formula  symmetry  functional  E_form [eV atom⁻¹]
ThCoH₂  P6₃/mmc, no. 194  DFT (r2SCAN)  -0.24
CsVO₂Cl₂  Pnma, no. 62  r2SCAN+rVV10  -2.23